Formula  Case  Functional  Remark  ΔE_mix vs. isostructural 2D ZnSnBr6 and 2D ZnSnI6 [meV atom⁻¹]
ZnSnI4Br2  sheet  PBE  doubtful: it includes the strain energy of another functional's geometry  3.427